DFT results

## ZrSi$_{5}$N$_{8}$ in I$\bar{4}$
PET-OMat-S+D3(BJ) (machine-learned potential) results
energy of formation: -1.14 eV per atom

## ordered Ba$_{0.5}$Ca$_{0.5}$HfO$_{3}$ in P4/mmm
vdW-DF-cx results
remark: doubtful: it includes the strain energy of another functional's geometry
energy of formation: -3.57 eV per atom